r2SCAN+DMFT at 600 K with a fixed double counting run on NbMo₂Mn₂C (niobium molybdenum manganese carbide) [P4₁2₁2, tetragonal], double counting: fixed, bands: r2scan, kelvin: 600 finished: magnetic ions' share of the states at the poorer edge of the gap by DMFT, taken as 0 if there is no gap or a wide band sets it = 0.00 %